ZnO, doped with 10^18.3 cm⁻³ Li, grown at 1300 °C with anion share 1 by our DFT code (r2SCAN) → Fermi level position at 300 K 0.162 eV, acceptor level above the valence band maximum 0.234 eV, log10(compensating charge concentration [cm^-3]) 12.11, decimal logarithm of the solubility in atoms per cubic centimetre 21.21, dopant supersaturation -1.56 eV
AlN, doped with 10^15.5 cm⁻³ C, grown at 1050 °C with anion share 0 by VASP (PBEsol) → Fermi level position at 300 K 1.07 eV, decimal logarithm of the solubility in atoms per cubic centimetre 16.96, dopant supersaturation -0.758 eV
AlN:Mg ([Mg] = 10^16 cm⁻³, growth temperature 960 °C, anion share 1) by our DFT code (r2SCAN) → Fermi level position at 300 K 0.282 eV, decimal logarithm of the solubility in atoms per cubic centimetre 17.91, dopant supersaturation -0.922 eV
GeO2:Al ([Al] = 10^15 cm⁻³, growth temperature 950 °C, anion share 1) by our DFT code (r2SCAN) → Fermi level position at 300 K 0.275 eV, decimal logarithm of the solubility in atoms per cubic centimetre 20.38, dopant supersaturation -2.25 eV
GaN, doped with 10^16.6 cm⁻³ Mg, grown at 1400 °C with anion share 1 by our DFT code (r2SCAN) → Fermi level position at 300 K 0.226 eV, acceptor level above the valence band maximum 0.218 eV
GaN–AlN alloy (29% AlN) doped with Mg to 10^18 cm⁻³ and grown at 900 °C, anion share 1 and a hydrogen partial pressure of 10^0 bar by our DFT code (r2SCAN) (remark: hydrogen from H2 or its compound with the anion, whichever gives it the lower chemical potential) → Fermi level position at 300 K 0.182 eV
gallium-doped SnO2 with a dopant concentration of 10^15.8 cm⁻³, annealed at 1000 °C after growth at 1300 °C, an anion share of 0.9 and a hydrogen partial pressure of 10^0 bar by HSE (33% exact exchange) defect energies in mass-action equations (remark: hydrogen from H2 or its compound with the anion, whichever gives it the lower chemical potential) → Fermi level position at 300 K 1.02 eV, decimal logarithm of the solubility in atoms per cubic centimetre 18.68, dopant supersaturation -0.858 eV
Mg-doped (10^16 cm⁻³) AlN alloyed with 2% GaN and grown at 1100 °C with an anion share of 1 by our DFT code (r2SCAN) → Fermi level position at 300 K 0.281 eV
GaN, doped with 10^15 cm⁻³ Zn, grown at 980 °C with anion share 1 by our DFT code (r2SCAN) → Fermi level position at 300 K 0.303 eV
c-GaN with 9% c-AlN (cubic phase, Mg doping level 10^17.8/cm³, T_growth = 1400 °C, anion share = 1) by our DFT code (r2SCAN) → Fermi level position at 300 K 0.153 eV
GaN incorporating 26% AlN and 10^15 magnesium atoms per cm³, grown at 800 °C with anion share 1 under a hydrogen pressure of 10^0 bar and subsequently heat-treated at 800 °C by our DFT code (r2SCAN) (remark: hydrogen from H2 or its compound with the anion, whichever gives it the lower chemical potential) → Fermi level position at 300 K 0.299 eV, acceptor level above the valence band maximum 0.241 eV